DFT results

crystal, space group, theory, ionization energy [eV]
(010) Hg2ZnSe3 surface, No. 44, r²SCAN, 5.66
(001) tetragonal barium molybdate surface, -, r²SCAN, 7.14